Q: What does DFT-PBEsol give for RbNa2ReO4 (I-4, no. 82) (remark: doubtful)?
A: The electron effective mass is 3.29 mₑ.

Task: estimate the r2SCAN+D3(BJ)-ATM result for Y3ScO6 (R3, no. 146) (-1.6% uniaxial strain along [0001]).
Answer: electron effective mass 0.73 mₑ

Q: What does DFT-r2SCAN give for Li2O (Pnma, no. 62) (-1.5% biaxial strain in the (100) plane)?
A: The electron effective mass is 0.84 mₑ.

Task: estimate the DFT-r2SCAN result for Cd2TeSO8 (P-4m2, no. 115) (at 1 GPa) (remark: doubtful: the cell may not be fully relaxed).
Answer: electron effective mass 0.51 mₑ

Q: What does DFT-HSE06 give for MgMoN2 (P63/mmc)?
A: The electron effective mass is 0.50 mₑ.

In the lab, TiO2 (anatase, I41/amd) shows an electron mass of 1 m_e (smallest effective mass, slightly oxygen-deficient).
Q: What does DFT (LDA) give for TiO2(B) (C2/m)?
A: The electron effective mass is 1.91 mₑ.

Q: What does SOGGA give for NaHg2GaS4 (I-42m, no. 121) (+1.5% biaxial strain in the (001) plane)?
A: The electron effective mass is 0.11 mₑ.

Q: What does DFT-r2SCAN give for MgCd3Zn2S6 (P3m1)?
A: The electron effective mass is 0.20 mₑ.

Q: What does optB88-vdW give for Ga2Al5Sb7 (R3m, no. 160)?
A: The electron effective mass is 0.06 mₑ.

Q: What does GLLB-SC give for Ta2MoO8 (Cmm2, no. 35) (remark: doubtful)?
A: The electron effective mass is 2.48 mₑ.

Q: What does DFT-r2SCAN give for CsRbNa2Cd2O4 (C2) (-1.2% biaxial strain in the (001) plane)?
A: The electron effective mass is 0.34 mₑ.

Q: What does r2SCAN+rVV10 give for Ni2Se3 (Cmcm, no. 63)?
A: The electron effective mass is 0.49 mₑ.

Task: estimate the r2SCAN+D4 result for monoclinic benzene (C6H6) (P21/c).
Answer: electron effective mass 1.45 mₑ

Task: estimate the rSCAN result for post-aragonite CaCO3 (at 2 GPa) (remark: doubtful).
Answer: electron effective mass 1.78 mₑ

Task: estimate the DFT-HSE06 result for PtN2 (Pa-3, no. 205) (-1% biaxial strain in the (111) plane).
Answer: electron effective mass 0.68 mₑ

Task: estimate the DFT-HSE06 result for CsK2InBr4 (I4/mmm, no. 139).
Answer: electron effective mass 0.52 mₑ

Task: estimate the DFT-r2SCAN result for Ag3GeF7 (R3m, no. 160) (+1.5% uniaxial strain along [11-20]).
Answer: electron effective mass 0.47 mₑ

Task: estimate the DFT-HSE06 result for Ca3GeO5 (P-43m).
Answer: electron effective mass 0.42 mₑ

Task: estimate the DFT-r2SCAN result for ScInGa2S6 (Imm2, no. 44).
Answer: electron effective mass 0.19 mₑ

Task: estimate the DFT-r2SCAN result for BaSrBi4O12 (C2/m, no. 12) (+0.8% biaxial strain in the (001) plane).
Answer: electron effective mass 0.44 mₑ

Task: estimate the rVV10 result for C16H16N2S4 (P-1, no. 2) (remark: doubtful).
Answer: electron effective mass 4.83 mₑ

Task: estimate the PBEsol+D3(BJ) result for BTe3O3F15 (P6_3/m, no. 176) (-3% biaxial strain in the (0001) plane).
Answer: electron effective mass 1.48 mₑ

Q: What does DFT-PBEsol give for CsMg3CdP3 (Pmm2, no. 25)?
A: The electron effective mass is 0.34 mₑ.

Q: What does SCAN give for Sn3PtS7Te (R3m) (+1% uniaxial strain along [0001])?
A: The electron effective mass is 0.58 mₑ.